* HfS₃ (hafnium trisulfide) (space group P2₁/m), carbon replacing sulfur (site 2 of 3), 1 of 24 replaced: r2SCAN+rVV10 energy of substitution 4.2 eV
* Ca₂Pt₆Si₃ (space group P31m), neutral silicon on the platinum site (10-fold site), 33-atom simulation cell, with respect to the elemental phases: LDA (remark: doubtful: it includes the strain energy of another functional's geometry) defect formation energy 0.4 eV